La4PtAu (space group P21/m); r2SCAN; net magnetic moment μ: 0.00 Bohr magnetons per atom
CrFe5Al4 (space group P4/mmm); r2SCAN; net magnetic moment μ: 0.00 Bohr magnetons per atom
GdVB4 (space group Pbam); r2SCAN; net magnetic moment μ: 1.15 Bohr magnetons per atom
PuPdCsCl$_{6}$ (space group P312); r2SCAN+U; net magnetic moment μ: 0.33 Bohr magnetons per atom
Mg$_{4}$Y$_{3}$ (space group I4/mmm); r2SCAN; net magnetic moment μ: 0.06 Bohr magnetons per atom
PdAg$_{2}$F$_{4}$ (space group P2$_{1}$/c); r2SCAN; net magnetic moment μ: 0.00 Bohr magnetons per atom
HgNaK$_{2}$F$_{6}$ (space group P2$_{1}$/c); r2SCAN; net magnetic moment μ: 0.10 Bohr magnetons per atom
NiFe$_{3}$Sb$_{4}$ (space group P2/m); r2SCAN; net magnetic moment μ: 0.00 Bohr magnetons per atom